gas-phase reaction of Rh(hfac)(CO) with H<sub>2</sub>O to give RhH(hfac)(OH)(CO), hfac: hexafluoroacetylacetonate | ωB97X-D3(BJ) | Hirshfeld atomic charge on rhodium in reactant 1 0.31 e | O–H interatomic distance for the bond undergoing reaction in the second reactant 0.96 Å | BO_Mayer(O–H) of the reacting bond in reactant 2 1.00 | Hirshfeld charge on O in the second reactant -0.33 e